Calculated properties

Formula; Symmetry; Method; Result
La4Zr3O12; P-1; HSE06; calculated band-gap energy 5.21 eV
FeNbNi14; #123; r2SCAN; net magnetic moment μ 0.67 Bohr magnetons per atom
KLuS4Si; #4; r2SCAN; mean atomic volume 24.2 Å³/atom
LaAgNb2O7; I-4m2; r2SCAN shifted to the HSE06 gap; "calculated absorption onset relative to the band gap 1.84 eV; lowest photon energy with direct absorption coefficient α_dir ≥ 10 μm⁻¹ 4.85 eV; absorption coefficient at 589 nm from direct transitions 0.00 per μm; photovoltaic efficiency limit of a 0.5 μm film from direct optical transitions 0.7 %"
Ca5MgSe6; #12; r2SCAN+rVV10; K0 56 GPa
C14H20ClIrN2S; #2; r2SCAN+rVV10; heat of formation -0.10 eV atom⁻¹
Hf2ZnZr3; #123; r2SCAN; "5d-projected local density of states at the Fermi level per eV per hafnium atom 0.97; 4d-projected local density of states at the Fermi level per eV per zirconium atom 1.32; 3d-projected local density of states at the Fermi level per eV per zinc atom 0.016"
Al2CoSc8; #71; r2SCAN; "average volume of scandium atoms by Bader partitioning 15.0 Å³; average volume of cobalt atoms by Bader partitioning 34.8 Å³; average volume of aluminum atoms by Bader partitioning 38.5 Å³"
Mn4Al11; P-1; r2SCAN; "volume dependence of the magnetic moment, ∂ln m/∂ln V 3.55; K 92.5 GPa"
SrIr4Zn8; I4/mmm; r2SCAN; "absorptive part of the interband relative permittivity at 0.5 eV 54; absorptive part of the interband relative permittivity at 0.75 eV 35; absorptive part of the interband relative permittivity at 1 eV 26; absorptive part of the interband relative permittivity at 1.25 eV 18; absorptive part of the interband relative permittivity at 1.5 eV 12; absorptive part of the interband relative permittivity at 2 eV 8.8"
GaIrRhZr; #119; r2SCAN; "average Zr Bader charge 1.75 e; average Rh Bader charge -0.79 e; average Ir Bader charge -1.35 e; average Ga Bader charge 0.39 e"
Cl2HgIRb; #59; r2SCAN+rVV10; "average Rb Bader charge 0.86 e; average Hg Bader charge 0.69 e; average I Bader charge -0.31 e; average Cl Bader charge -0.62 e"